At the HSE06 hybrid DFT level, Pt₇Ag₅ (Pmm2, no. 25) shows an average DOS within approximately ±0.4 eV of the Fermi level of 0.500 states/eV per atom. According to HISS, a neutral ruthenium antisite on the germanium site in BaRu₂Ge₂ (Fddd, no. 70) (30-atom cell) has an average DOS within approximately ±0.4 eV of the Fermi level of 0.236 states/eV per atom. According to r2SCAN+D3(BJ)-ATM, PdZn₈ (I4/mmm, no. 139) has an average DOS within approximately ±0.4 eV of the Fermi level of 0.239 states/eV per atom. According to r2SCAN meta-GGA, Ba₃Ir₄Ge₁₆ (Fmmm, no. 69) has an average DOS within approximately ±0.4 eV of the Fermi level of 0.427 states/eV per atom. At the r2SCAN+rVV10 level, a neutral iron vacancy defect (site 2 of 3) in Fe₃Co (I4/mmm, no. 139) (32-atom cell) shows an average DOS within approximately ±0.4 eV of the Fermi level of 0.477 states/eV per atom, a spin polarization around the Fermi energy of -45.97 %, a net μ_spin per cell of 76.04 μ_B and a largest on-site spin moment of 2.921 μ_B. At the DFT-LDA level, a lead-for-silicon substitution (site 8 of 8) in Si₄CGe₃ (Pmm2, no. 25) (6.25% Pb) shows an average DOS within approximately ±0.4 eV of the Fermi level of 0.118 states/eV per atom. According to r2SCAN meta-GGA, NbCo6Al5 (Cmmm) has an average DOS within approximately ±0.4 eV of the Fermi level of 0.395 states/eV per atom, a spin polarization around the Fermi energy of 47.84 % and a largest on-site spin moment of 0.630 μ_B. According to DFT (PBEsol), Cu substituting for Pt (site 3 of 3) in La2Pt4Al3Si (C222) (1 in 12) has an average DOS within approximately ±0.4 eV of the Fermi level of 0.575 states/eV per atom. According to DFT (PBEsol), a manganese-for-vanadium substitution in VCo₃ (Pm-3m, no. 221) (1 in 8) has an average DOS within approximately ±0.4 eV of the Fermi level of 1.083 states/eV per atom, a spin polarization around the Fermi energy of 11.29 %, a net μ_spin per cell of 0.592 μ_B and a largest on-site spin moment of 1.482 μ_B. At the DFT (PBEsol) level, MoW2Al3O12 (C2/m) (remark: doubtful: the cells may differ in a second way, such as a distortion that only some of them made, so their differences needn't come from the stated change) shows an average DOS within approximately ±0.4 eV of the Fermi level of 0.188 states/eV per atom. According to DFT-LDA, Pb substituting for Ge (site 2 of 2) in SrCaRh2Ge2 (P4mm) (12.5% Pb) has an average DOS within approximately ±0.4 eV of the Fermi level of 0.627 states/eV per atom. At the optB88-vdW level, MgMnRh₂ (P4/mmm, no. 123) shows an average DOS within approximately ±0.4 eV of the Fermi level of 0.666 states/eV per atom and a largest on-site spin moment of 3.286 μ_B. At the DFT (PBEsol) level, Sn substituting for Pt in fluorite-type PtAl2 (Fm-3m) (1 in 16) shows an average DOS within approximately ±0.4 eV of the Fermi level of 0.365 states/eV per atom. At the r2SCAN meta-GGA level, a neutral Ni interstitial in NiNbGe2 (P4/nmm) (32-atom cell) shows an average DOS within approximately ±0.4 eV of the Fermi level of 0.475 states/eV per atom, a spin polarization around the Fermi energy of -24.48 % and a largest on-site spin moment of 0.436 μ_B. According to vdW-DF3-opt1, a neutral Co-on-Al antisite in CoAlSi (F-43m) (24-atom cell) has an average DOS within approximately ±0.4 eV of the Fermi level of 0.598 states/eV per atom. At the HSE06 hybrid DFT level, a neutral indium vacancy defect in Ba₂SrInO (P4/mmm, no. 123) (40-atom cell) shows an average DOS within approximately ±0.4 eV of the Fermi level of 0.458 states/eV per atom.